{"formula": "Ta–Hg pair (neutral atoms, isolated)", "case": "ΔE = E_pair − ΣE_atom, lowest electronic state identified", "xc": "scalar-relativistic LDA", "remark": "not checked against measurements; lacks spin-orbit coupling, which matters here", "interaction energy (2 Å apart) [eV]": 3.514, "interaction energy (2.2 Å apart) [eV]": 0.795, "interaction energy (2.4 Å apart) [eV]": -0.328, "interaction energy (2.6 Å apart) [eV]": -0.707, "interaction energy (2.8 Å apart) [eV]": -0.756}
{"formula": "ZB GaAs", "case": "sulfur-for-arsenic substitution neighboring hydrogen at an interstitial site (S_As–H_i), N↑ − N↓ equivalent to 0 μB at q = +2 and 1 μB at q = +1, higher-lying local minimum at q = +2", "xc": "HSE06", "remark": "one charge is never the lowest (negative U); the pair isn't bound at some charges; such barriers missed their lab check, and real ones can be far lower", "classical capture barrier from the configuration-coordinate curves (hole capture at charge +1) [eV]": 0.03, "Marcus capture barrier (hole capture at charge +1) [eV]": 0.01}
{"formula": "Ir(111), with a quarter layer of O in fcc hollows (2×2), after adsorbing 23.6 F per nm²", "case": "1.02 nm² cell", "xc": "r²SCAN+rVV10", "remark": "a rebuilt layer, which a real surface needn't reach", "mean Bader charge before the modification (surface Ir bonded to 1 F of the added atoms) [e]": 0.09, "mean Bader charge after the modification (surface Ir bonded to 1 F of the added atoms) [e]": 0.34, "mean length of the intact back bonds to Ir before the modification (surface Ir bonded to 1 F of the added atoms) [Å]": 2.702, "mean length of the intact back bonds to Ir after the modification (surface Ir bonded to 1 F of the added atoms) [Å]": 2.694}
{"formula": "m-HfO2", "case": "lutetium-for-hafnium substitution neighboring a sulfur-for-oxygen substitution (LuHf–SO), lowest-energy configuration for each charge state", "xc": "HSE06", "remark": "not checked against measurements", "change in formation energy at a hydrostatic volume change of -1.5% (charge -1, Fermi level at the valence band top) [meV]": 160, "change in formation energy at a hydrostatic volume change of +1.5% (charge -1, Fermi level at the valence band top) [meV]": -166, "change in formation energy at -2% biaxial strain in the (001) plane (charge -1, Fermi level at the valence band top) [meV]": 889, "change in formation energy at +2% biaxial strain in the (001) plane (charge -1, Fermi level at the valence band top) [meV]": -767, "change in formation energy at -1% strain under uniaxial stress along [100] (charge -1, Fermi level at the valence band top) [meV]": 68, "change in formation energy at +1% strain under uniaxial stress along [100] (charge -1, Fermi level at the valence band top) [meV]": -77}
{"formula": "corundum (Al2O3)", "case": "chlorine-for-oxygen substitution (ClO), N↑ − N↓ equivalent to 1 μB at q = 0 and 0 μB at q = -1", "xc": "r2SCAN", "remark": "one charge is never the lowest (negative U); such values missed their lab check", "relaxation energy (charge 0, from the geometry of charge -1) [eV]": 1.81, "Huang Rhys factor (charge 0, from the geometry of charge -1)": 29, "effective phonon energy (charge 0, along the 0/-1 configuration coordinate) [meV]": 57, "effective phonon energy (charge -1, along the 0/-1 configuration coordinate) [meV]": 63, "emission width at 0 K (hole capture at charge -1) [eV]": 0.86}
{"formula": "adsorbate-free Si(100) with buckled Si-Si dimers in a p(2×2) arrangement", "case": "N atom (in C8H21N2Si; bonded to H, C and Si) of reacted SiH2(NHtBu)2 (split into C8H21N2Si (on Si) and H (on Si)), adsorbate coverage of 0.42 per nm²", "xc": "r²SCAN+rVV10", "remark": "other products may be lower", "bond length N-H [Å]": 1.01, "bond length N-C [Å]": 1.48, "bond length N-Si [Å]": 1.70, "height above the adsorbate-free surface's top heavy atom [Å]": 3.2}
{"formula": "α-cristobalite SiO2(101) surface with 4.9 single silanol groups per nm²", "case": "band of the Si-O stretch of OH bonded to Si (mixed with the bend of OH bonded to Si; motion of the slab's own bonds; 6 modes per cell) at the reacting site before the step O-SiMe3* + Si2Cl6 → O-Si(SiCl3)Cl2* + SiMe3Cl (earlier: SiMe3(NMe2) binds at O-H and loses NMe2 as HNMe2; SiCl3 = trichlorosilyl), A_cell = 1.6 nm²", "xc": "r²SCAN+rVV10", "remark": "such values missed their lab check in r2SCAN+rVV10", "harmonic wavenumber of the band's lowest mode [cm-1]": 893, "harmonic wavenumber of the band's highest mode [cm-1]": 975, "harmonic wavenumber (as seen by a field normal to the surface) [cm-1]": 925, "harmonic wavenumber (as seen by a field parallel to the surface) [cm-1]": 911}
{"formula": "gold diffusion along the Σ11 (113)[1-10] symmetric tilt grain boundary in face-centered cubic rhodium", "xc": "RPBE", "remark": "the same calculation in r2SCAN missed its lab check", "energy of the substitutional Au above the most stable state of Au there [eV]": 0.00, "energy of the pair of substitutional Au and a vacancy on Rh sites above the most stable state of Au there [eV]": 1.17}